crystal; theory; remark; log10 of the forward rate constant in s⁻¹ (200 °C, per site at unit coverages); log10 of the forward rate constant in s⁻¹ (300 °C, per site at unit coverages); log10 of the forward rate constant in s⁻¹ (400 °C, per site at unit coverages); log10 of the backward rate constant in s⁻¹ (300 °C, per site at unit coverages)
surface step CH2C* + O* → CHC* + OH* on the (321) face of molybdenum; harmonic transition-state theory on RPBE//rev-vdW-DF2; -; 0.4; 2.7; 4.3; 1.5
reaction between adsorbed H2O and one oxygen adatom to yield 2 surface-bound OH species on the Co/Si-terminated (110) face of CoSi2; harmonic transition-state theory on r2SCAN+rVV10//rev-vdW-DF2; the same calculation in rev-vdW-DF2 missed its lab check on barriers; 10.8; 10.8; 10.9; 9.4